First-principles data

intermediate 2 of the aqueous Al(OH)2(H2O)-PH2 + HBr reaction (Al-P bond breaking, cluster model of AlP), 3 further explicit waters, etchant at 1 mol/L, its parts already together, a path on which the metal first binds the new group; at this point: with the bond whole and a new group other than water on the metal | B3LYP-D4/C-PCM | d(Al–P) for the bond to the leaving group 2.658 angstrom | Al-Br bond length (entering group) 2.384 angstrom | angle θ between the newly formed bond and the bond to the leaving group (LG) 88 deg